## Sn3S2Se4 [Cm]
PBE+rVV10L results
m_e*: 0.34 m₀

## ordered Ga0.25Al0.75P0.25Sb0.75 [Cm]
GGA-PBEsol results
m_e*: 0.09 m₀

## Hf2ZrS6 [C2/m]
vdW-DF-cx results
remark: doubtful
m_e*: 0.56 m₀

## GaAl3Sb3As [Pm]
WC results
m_e*: 0.14 m₀

## HfZrSO3 [Amm2]
GGA-PBE results
remark: doubtful
m_e*: 0.47 m₀

## ordered Sn0.5Ge2.5N4 [Pm]
GGA-PBEsol results
m_e*: 0.22 m₀

## HfGeO4 [Ima2]
r²SCAN results
m_e*: 0.77 m₀

## Cs2Pt3S4 [Fmmm]
GGA-PBEsol results
remark: doubtful
m_e*: 1.07 m₀

## RbBS3 [P2_1/c]
r²SCAN results
m_e*: 1.56 m₀

## HfSiSn2O8 [Immm]
GGA-PBE results
m_e*: 0.29 m₀

## LaAgF4 [R-3m]
GGA-PBEsol results
m_e*: 0.60 m₀

## Ca2F3Cl [R3m]
WC results
m_e*: 0.55 m₀

## BiSb3S3Te3 [Cm]
PBE+D3(BJ) results
m_e*: 0.21 m₀

## Ga4P2SbAs [I-4]
GGA-PBEsol results
m_e*: 0.06 m₀

## ordered GeSe0.75S0.25 [R3m]
DFT-LDA results
m_e*: 0.43 m₀

## MoW2S6 [Cm]
GGA-PBE results
remark: doubtful
m_e*: 0.51 m₀

## Ti2N2O [Cmc2_1]
WC results
m_e*: 0.91 m₀

## YCl3 [C2/m]
DFT-LDA results
remark: doubtful
m_e*: 1.37 m₀

## AuBr [P4_2/ncm], sheet, 1-layer-thick film
revTPSS results
remark: doubtful
m_e*: 1.79 m₀

## YAlO3 [R32]
RPBE results
m_e*: 0.50 m₀

## HfPtS2Se2 [Pm], sheet, 2L
GLLB-SC results
m_e*: 0.44 m₀

## LiZnPTeSe3 [P1]
GGA-PBEsol results
m_e*: 0.83 m₀

## Y4S5O [P2_12_12]
DFT-LDA results
m_e*: 2.12 m₀

## β-GaS [P63/mmc]
PBE+D3(BJ) results
m_e*: 0.57 m₀